Calculated properties

When orthorhombic Ru4PtNi in Cmmm is calculated with HSE06 hybrid DFT, the calculated E_gap is 0.0 eV.
We ran RS-DDH on Sr2AuAs in Fm-3m (on the lattice of Ba2AuAs) and found that its calculated E_gap is 0.8 eV.
We ran HSE06+D3 on monoclinic SiSSe in C2/m (-3% biaxial strain in the (001) plane) and found that its calculated E_gap is 3.3 eV.
We ran HSE06 hybrid DFT on trigonal PbPtS3Te in P3m1 and found that its calculated E_gap is 0.0 eV.
We ran AM05 on TaPtPd4 in P2/m and found that its calculated E_gap is 0.0 eV.
We ran DFT (PBEsol) on rhombohedral InBiSe2 in R3m and found that its calculated E_gap is 0.7 eV.
We ran HSE06 hybrid DFT on rhombohedral Mg2Pt3Si in R-3m and found that its calculated E_gap is 0.0 eV.
When cubic Pd7In in Fm-3m is calculated with DFT (PBEsol), the calculated E_gap is 0.0 eV.